Calculated properties

At the r2SCAN+rVV10 level, the reaction CoCp2 → C10H9Co* + H* (by C-H scission; CoCp2 = bis(cyclopentadienyl)cobalt) at a full inhibitor layer of acetylacetone (enol) (bound by Hacac → C5H7O2* + ½ H2; 2.7 per nm²), less one molecule per cell, on bare Co(0001) surface (1.47 nm² cell) (remark: not checked against measurements; its electronic state is in doubt) shows a transition-state energy (relative to the separated reactants) of -0.48 eV, an activation barrier (from the adsorbed state) of 0.57 eV, a shift of the transition-state energy by the inhibitor (inhibited less uninhibited surface, each at its best site) of 0.52 eV and a reaction energy (from the separated reactants to the adsorbed products) of -1.31 eV.
According to DFT (r2SCAN), an In atom (bonded to 5 O; 3.24 Å from the defect) at an O vacancy holding two H (charge +2; as one H on metal and a hydroxyl; the missing O was bonded to 2 In, 1 Ga and 1 Zn; nearest metals In at 1.6 Å, Ga at 2.4 Å, In at 2.5 Å, Zn at 2.8 Å and In at 3.7 Å) in amorphous multicomponent oxide with In, Ga and Zn cations in a mole ratio of 4:1:1 (remark: such values missed their lab check, which had only other elements; a learned potential made the glass; the sign means little, as η is near 1) has a quadrupole coupling C_Q of ¹¹⁵In of -214 MHz and a field-gradient asymmetry η of 0.95.